Simulation summary

compound, symmetry, method, remark, result, experiment
Ca₂P₂S₆, "C2/m, #12", DFT-r2SCAN, -, V/N 25.4 A^3/atom, -
tetragonal Na₃PS₄, -, DFT-r2SCAN, -, density ρ 2.22 g cm⁻³; decomposition energy ΔE_d (compound minus competing phases) -46 meV/atom; cohesive energy (E_coh) 3.36 eV per atom, "Na3PS4 (cubic, I-43m): density 2.2 g/cm³ (approximate value)"
Sc15W16MoN48, P1, r2SCANh, -, heat of formation -1.04 eV per atom, -
Ti₃Cu₄Al₂, "P3̄m1, #164", DFT-r2SCAN, the magnetic order is undecided, largest atom-resolved magnetic moment 0.72 Bohr magnetons; volume magnetization μ_0M 0.00 T; abs(P(E_F)) 0.00 %; energy of the lowest non-ferromagnetic order relative to the ferromagnetic state -2 meV per magnetic atom, -